[rev-vdW-DF2 on r²SCAN+rVV10 geometries] Cl₂/graphene (one molecule, free-standing sheet, one C6 ring missing, 6 rim C replaced by N) (remark: r2SCAN+rVV10 missed its lab check on the few such cases measured; partly strain, at r2SCAN+rVV10's lattice constant): transition-state energy ETS for crossing the membrane, relative to the free gas = 0.83 eV, activation barrier Ea for the physisorbed species to penetrate the sheet = 1.22 eV, activation energy Ea from the in-pore minimum to the highest point of the crossing path = 0.53 eV
[RPBE-D3(0) on r²SCAN+rVV10 geometries] one CO2 molecule on free-standing monolayer h-BN with a triangular nine-atom hole (six B and three N) whose 9 rim atoms each carry one H (remark: r2SCAN+rVV10 missed its lab check on the few such cases measured; partly strain, at r2SCAN+rVV10's lattice constant; only a gas that has settled in a well meets a barrier): transition-state energy ETS for crossing the membrane, relative to the free gas = -0.133 eV
[rev-vdW-DF2 on r²SCAN+rVV10 geometries] single Kr atom on freestanding graphene with one O-substituted nanopore (six-carbon ring removed, all 6 rim C atoms replaced) (remark: r2SCAN+rVV10 missed its lab check on the few such cases measured; partly strain, at r2SCAN+rVV10's lattice constant): transition-state energy ETS for crossing the membrane, relative to the free gas = 0.75 eV, activation barrier Ea for the physisorbed species to penetrate the sheet = 0.89 eV
[rev-vdW-DF2 on r²SCAN+rVV10 geometries] defect-free freestanding graphene with one Ar atom on it (remark: r2SCAN+rVV10 missed its lab check on the few such cases measured; bonds of the sheet break open; partly strain, at r2SCAN+rVV10's lattice constant): transition-state energy ETS for crossing the membrane, relative to the free gas = 17.93 eV, activation barrier Ea for the physisorbed species to penetrate the sheet = 18.03 eV
[RPBE-D3(0) on r²SCAN+rVV10 geometries] pristine freestanding hexagonal SiO₂ bilayer with one CO₂ molecule on it (remark: r2SCAN+rVV10 missed its lab check on the few such cases measured; partly strain, at r2SCAN+rVV10's lattice constant): transition-state energy ETS for crossing the membrane, relative to the free gas = 0.95 eV, activation barrier Ea for the physisorbed species to penetrate the sheet = 1.10 eV, activation energy Ea from the in-pore minimum to the highest point of the crossing path = 0.55 eV
[HSE06-D3(BJ) on r²SCAN+rVV10 geometries] one He atom on free-standing monolayer h-BN with a four-atom hole (one N and its three neighbours) whose 6 rim atoms each carry one H (remark: r2SCAN+rVV10 missed its lab check on the few such cases measured; partly strain, at r2SCAN+rVV10's lattice constant): transition-state energy ETS for crossing the membrane, relative to the free gas = 0.237 eV, activation barrier Ea for the physisorbed species to penetrate the sheet = 0.265 eV
[r²SCAN+rVV10] one Ne atom on defective freestanding ML h-BN (single V_B) (remark: r2SCAN+rVV10 missed its lab check on the few such cases measured): transition-state energy ETS for crossing the membrane, relative to the free gas = 2.92 eV, physisorption energy (negative if bound) = -0.059 eV, activation barrier Ea for the physisorbed species to penetrate the sheet = 2.98 eV
[HSE06-D3(BJ) on r²SCAN+rVV10 geometries] one Ar atom on free-standing monolayer h-BN with a four-atom hole (one N and its three neighbours) whose 6 rim atoms are replaced by O (remark: r2SCAN+rVV10 missed its lab check on the few such cases measured; partly strain, at r2SCAN+rVV10's lattice constant): transition-state energy ETS for crossing the membrane, relative to the free gas = 1.39 eV, activation barrier Ea for the physisorbed species to penetrate the sheet = 1.50 eV